Task: estimate the HSE06+D3(BJ) result for triclinic C14H14N4O4 in P-1, triclinic (pressure: 2 GPa).
Answer: calculated lowest direct band-gap energy E_dir 3.136 eV

Q: What does GGA-PBEsol give for hexagonal Hf2N2Se in P63/mmc, hexagonal (biaxial ε_∥ = +0.8%, (0001) plane)?
A: The calculated lowest direct band-gap energy E_dir is 1.752 eV.

Q: What does vdW-DF2 give for Ga6AlInAs7Sb in Cm (-0.5% uniaxial strain along [001]) (remark: doubtful: the gap is so narrow that the bands may be crossed or inverted)?
A: The calculated lowest direct band-gap energy E_dir is 0.033 eV.

Q: What does HSE06+D3 give for monoclinic C14H18Ag2Cl4N2 in C2/m, monoclinic (biaxial ε_∥ = +3%, (001) plane)?
A: The calculated lowest direct band-gap energy E_dir is 1.799 eV, the energy relative to the unstrained structure is 0.942 meV per atom and the avg. in-plane stress (+ = tension) is 0.583 GPa.